DFT results

Crystal & Space group & Functional & Result \\
\hline
RbGeNbS5 & P-1 & r2SCAN+rVV10 & sulfur 3p occupation number per atom 4.6; centroid of the occupied S 3p PDOS (E$_{VBM}$ = 0) -1.95 eV \\
LaY$_{3}$B$_{24}$ & Pmmm, orthorhombic & r2SCAN & lanthanum 5d occupation number per atom 1.6; centroid of the occupied La 5d PDOS (E$_{F}$ = 0) -5.08 eV; lanthanum 4f occupation number per atom 0.3; centroid of the occupied La 4f PDOS (E$_{F}$ = 0) -2.57 eV; yttrium 4d occupation number per atom 1.6; centroid of the occupied Y 4d PDOS (E$_{F}$ = 0) -4.51 eV \\
HfVO$_{4}$ & I4$_{1}$md, tetragonal & r2SCAN+U & calculated smallest direct gap 0.96 eV; calculated fundamental gap including spin–orbit effects 0.96 eV \\
Fr2KCrH6 & Fm-3m & r2SCAN & net spin moment 0.00 μB per atom \\